a-HfO2 on a-SiO2, O atom (bonded to 1 Si at 1.62 Å and 1 Hf at 1.96 Å with an angle of 141°; 3.8 Å from the defect's centre; 0.7 Å into the amorphous SiO2 from the interface) at interstitial O (charge -2; 1.1 Å into the amorphous HfO2 from the interface) in a stack
functional: r²SCAN ΔSCF on HSE06 geometries
remark: atoms' shifts narrowly missed their lab check; one small model of the interface; includes this model's interface dipole
core-level O 1s binding-energy shift (relative to the mean line inside the amorphous HfO2 without the defect): 0.20 eV

La-doped HfO2/SiO2 on Si(001), O atom (bonded to 1 Si at 1.59 Å and 1 La at 2.25 Å with an angle of 143°; 3.7 Å from the defect's centre; 0.6 Å into the amorphous SiO2 from the SiO2/HfO2 interface nearest the channel's upper face) at an O vacancy with added H (charge +1; at the SiO2/HfO2 interface nearest the channel's upper face) in a stack
functional: PBEsol ΔSCF on HSE06 geometries
remark: atoms' shifts narrowly missed their lab check; one small model of the interface; includes a wider rearrangement of the stack; atoms move off their sites
core-level O 1s binding-energy shift (relative to the mean line inside the amorphous SiO2 on the channel's upper face without the defect): -1.88 eV
initial-state part of the O 1s shift (relative to the mean line inside the amorphous SiO2 on the channel's upper face without the defect): -1.35 eV
final-state (screening) part of the O 1s shift (relative to the mean line inside the amorphous SiO2 on the channel's upper face without the defect): -0.53 eV

amorphous Al2O3 capacitor with TaN(001) electrodes and 4.8 excess O atoms per nm², O atom (bonded to 3 Al at 1.75 to 1.84 Å; 2.8 Å from the defect's centre; 3.6 Å into the amorphous Al2O3 from the electrode's outer plane) at interstitial O (2.0 Å into the amorphous Al2O3 from the electrode's outer plane) in a stack
functional: r²SCAN ΔSCF
remark: atoms' shifts narrowly missed their lab check; one small model of the interface; the stack has a lower, rebuilt form; includes a wider rearrangement of the stack; atoms move off their sites
core-level O 1s binding-energy shift (relative to the same atom without the defect): 0.64 eV

amorphous In-Ga oxide (In:Ga = 2:1), O atom (neighbours In at 2.16 Å (which has 5 O), In at 2.21 Å (6 O), In at 2.22 Å (6 O), In at 2.31 Å (5 O)), defect-free, quenched sample 3
functional: r²SCAN ΔSCF
remark: not checked against measurements; a learned potential made the glass
core-level O 1s binding-energy shift (relative to its element's mean in the defect-free film): -0.08 eV